Simulation summary

Compound  System  Theory  Remark  Result
unterminated a-Al2O3 slab  etch step *AlF + HF(g) → *AlF-F + H (on 1 O) (HF splitting its H-F bond; once the site has reacted with 1 HF), at a site with one Al that starts bonded to F at 1.66, O at 1.71, O at 1.79 and O at 1.83 Å, 1.11 nm² cell  r2SCAN+rVV10  one patch of a glass that a learned potential made  E_HOMO (slab, before reaction, vs. vacuum) -7.47 eV; energy of the lowest unoccupied state of the initial slab, referenced to vacuum -3.07 eV; transition-state shift in the cell's outward dipole moment, referenced to the surface before the step -0.27 e Å
amorphous Al2O3/amorphous In3GaZn2O8 heterostructure  Zn atom (bonded to 4 O at 1.95 to 2.07 Å; 1.3 Å from the defect's centre; 0.7 Å into the amorphous In3GaZn2O8 from the interface) at an In vacancy with added 2 H (charge +1; 1.5 Å into the amorphous In3GaZn2O8 from the interface) in a stack  r2SCAN ΔSCF on HSE06 geometries  atoms' shifts narrowly missed their lab check; one small model of the interface; includes a wider rearrangement of the stack  ΔEB(Zn 2p) relative to the same atom in the defect-free system 0.65 eV